Calculated properties

[DFT (r2SCAN)] Zr3O [P63/mmc]: G-modulus = 38 GPa, Young modulus = 104 GPa
[DFT (r2SCAN)] SmTc2Si2 [I4/mmm], no spin: G-modulus = 33.2 GPa, Young modulus = 92.6 GPa
[DFT (r2SCAN)] Th₂Mn₃Si [R3̄m]: G-modulus = 46 GPa, Young modulus = 113 GPa
[DFT (r2SCAN)] Cs₈TeSe₃ [Pm3̄m]: G-modulus = 5 GPa, Young modulus = 13 GPa
[r2SCAN+rVV10] CuMg₂InSe₄ [Cm]: G-modulus = 18 GPa, Young modulus = 49 GPa
[DFT (r2SCAN)] MnNi2 [I4/mmm]: G-modulus = 84 GPa, Young modulus = 216 GPa
[DFT (r2SCAN)] Li₂CaNiO₃ [R3m]: G-modulus = 81 GPa, Young modulus = 200 GPa
[DFT (r2SCAN)] BaTh₂O₂N₂ [R3̄m]: G-modulus = 58 GPa, Young modulus = 151 GPa
[DFT (r2SCAN)] V₅Os₃B₁₂ [P6̄m2]: G-modulus = 231 GPa, Young modulus = 553 GPa
[DFT (r2SCAN)] YMgCu₄ [Cmmm]: G-modulus = 40 GPa, Young modulus = 104 GPa
[DFT (LDA)] TiPd₂Cu [P4/mmm]: G-modulus = 32 GPa, Young modulus = 91 GPa
[DFT (r2SCAN)] barium zirconium borate [R3̄]: G-modulus = 41 GPa, Young modulus = 108 GPa